When the (100) surface of MgZr3N (Pm-3m) is calculated with DFT (r2SCAN), the surface energy σ is 1.63 J m⁻². When CsY3Ru8Ge4Si2As2 (P4/mmm) is calculated with DFT (r2SCAN), the formation enthalpy is -0.72 eV atom⁻¹. We ran DFT (r2SCAN) on SrCaCo₂Si₂ (Pmma) and found that its net magnetization is 0.00 Bohr magnetons per atom. When SrB₂S₄ (P4/nbm) is calculated with DFT (r2SCAN), the theoretical min. direct gap is 2.79 eV. When Ba₃PtO₄ (Cmm2) is calculated with HSEsol, the theoretical min. direct gap is 1.22 eV, the theoretical band gap in the presence of spin-orbit coupling is 1.09 eV, the calculated density is 7.73 g cm⁻³ and the energy above the convex hull of competing phases is 46 meV atom⁻¹. When Y₃PON₄ (I4/mcm) is calculated with DFT (r2SCAN), the calculated density is 5.73 g cm⁻³, the energy above the convex hull of competing phases is -12 meV atom⁻¹ and the energy of cohesion is 6.23 eV atom⁻¹. When K₂ZnCoO₄ (Pc) is calculated with DFT (r2SCAN), the mean atomic volume is 15.6 Å³ per atom. When KBeSb (P6₃/mmc) is calculated with hybrid DFT (HSE06), the theoretical bandgap is 1.37 eV.